First-principles data

With DFT (r2SCAN), we obtain for Zr36Ni11BiN12 (space group Pmm2) a formation energy from the elements of -1.03 eV atom⁻¹.
Calculations on TaHfC2 (space group #123) with DFT (r2SCAN) yield a formation energy from the elements of -0.90 eV atom⁻¹.
With DFT (r2SCAN), we obtain for Mg5PtV12O36 (space group P-1) a formation energy from the elements of -2.55 eV atom⁻¹.
With r2SCANh, we obtain for PbBi3Ge5O14(AsO4) (space group P1) a formation energy from the elements of -1.59 eV atom⁻¹.
With r2SCAN+rVV10, we obtain for TaBa2As3 (space group #63) a formation energy from the elements of -1.11 eV atom⁻¹.
Calculations on GaCl2F (space group #176) with optB86b-vdW yield a formation energy from the elements of -1.68 eV atom⁻¹.
With r2SCAN+rVV10, we obtain for Cu2NS4 (space group C2/m) a formation energy from the elements of -0.12 eV atom⁻¹.
With hybrid DFT (HSE06), we obtain for scandium aluminate (space group #194) a formation energy from the elements of -3.42 eV atom⁻¹.